First-principles data

## Y4ZnGa3 [Imm2]
r2SCAN meta-GGA results
K0: 70 GPa

## Nb2NiSe4S2 [C2/m]
r2SCAN+rVV10 results
K0: 42 GPa